Calculations on WGe2 (I4/mmm) with DFT-PBE yield a lowest optical phonon at the zone centre (negative if imaginary) of 162.1 cm⁻¹. Calculations on Sn3Ge4C (P3m1) (-2.25% biaxial strain in the (10-10) plane) with DFT-PBE yield a lattice constant c of 13.37 Å, a density of 5.673 g/cm³, a mean distance to the nearest neighbour of 2.389 Å, a shortest distance from Ge to its first shell of neighbours of 2.019 Å, a longest distance from Ge to its first shell of neighbours of 2.645 Å and a strain normal to the (10-10) plane of 1.529 %.